| Crystal | Case | Functional | Remark | C_Q (e²qQ/h) of ¹⁷O [MHz] |
|---|---|---|---|---|
| low-density amorphous InGaZnO4 (5.53 g/cm³) | O atom (bonded to 1 In, 1 Ga and 2 Zn at 1.90 to 2.22 Å), defect-free, quenched sample 4 | HSE06 on r2SCAN geometries | such values missed their lab check; a learned potential made the glass | 3.20 |